Task: estimate the r2SCAN + SOC result for CsVSbI6 (P312).
Answer: MCA constant 0.040 MJ/m³ and magnetic anisotropy energy (MAE) 0.11 meV per magnetic atom

Task: estimate the DFT (r2SCAN) result for K2Co3S4 (Fddd).
Answer: energy above hull (E_hull) 28 meV/atom, atomization energy per atom 3.89 eV atom⁻¹ and density ρ 3.45 g cm⁻³

Q: What does DFT (r2SCAN) give for Ta3Ru4 (Pnma)?
A: The mean atoms-in-molecules (AIM) basin volume for Ta is 12.9 Å3 and the mean atoms-in-molecules (AIM) basin volume for Ru is 17.5 Å3.

Task: estimate the r2SCAN+rVV10 result for ammonium hexafluorotitanate ((NH4)2TiF6) (P-3m1).
Answer: EFG Vzz (N) 0.42 ×10²¹ V/m², N quadrupolar asymmetry parameter ηQ 0.00, magnitude of the N quadrupole coupling constant 0.208 MHz, highest N NQR frequency 0.156 MHz, EFG Vzz (Ti) 0.67 ×10²¹ V/m² and Ti quadrupolar asymmetry parameter ηQ 0.00

Task: estimate the DFT (r2SCAN) result for Sr2Sc2Ge2O (I4/mmm).
Answer: fraction of incident sunlight absorbed by an opaque specimen 59 %, fraction of daylight transmitted by a 10-nm-thick film 38 %, bandwidth of hyperbolic dispersion 0.00 eV and average imaginary part of the interband relative permittivity (800–2500 nm) 13

Task: estimate the DFT (r2SCAN) result for Hf6AlSn (P4/mmm).
Answer: absorptive part of the interband relative permittivity at 3 eV 15 and absorptive part of the interband relative permittivity at 5 eV 8.6

Task: estimate the hybrid DFT (HSE06) result for Fe2Ni2PdPt2 (C2/m).
Answer: calculated band gap 0.00 eV

Q: What does r2SCAN+rVV10 give for Fr2PoBr6 (Fm-3m)?
A: The energy above hull (E_hull) is 0.0 meV/atom, the density ρ is 5.59 g cm⁻³ and the spin-orbit-corrected formation energy per atom is -1.255 eV atom⁻¹.

Task: estimate the r2SCAN+rVV10 result for C16H11Cl2CuN3O2 (P-1).
Answer: EFG Vzz (Cu) -10.6 ×10²¹ V/m², Cu quadrupolar asymmetry parameter ηQ 0.49, magnitude of the Cu quadrupole coupling constant 56.5 MHz and highest Cu NQR frequency 29.4 MHz

Task: estimate the r2SCAN+U shifted to the HSE06 gap result for MnPaNpO6 (C2/c).
Answer: long-wavelength refractive index 2.07, ε_inf 4.30, optical constant n at 589 nm 2.14, birefringence in the long-wavelength limit 0.296, Δn(589 nm) 0.323 and Abbe number (νd) 22

Task: estimate the DFT (r2SCAN) result for ScFeGe3 (Pbcm).
Answer: Sc-3d N(EF) per eV per Sc atom 0.62, Fe-3d N(EF) per eV per Fe atom 0.69, Ge-4s N(EF) per eV per Ge atom 0.027 and Ge-4p N(EF) per eV per Ge atom 0.26

Task: estimate the hybrid DFT (HSE06) result for Sr(H2S)(SH)2 (Pmc2_1).
Answer: calculated direct band gap 5.04 eV and calculated electronic band gap Eg with SOC included 4.95 eV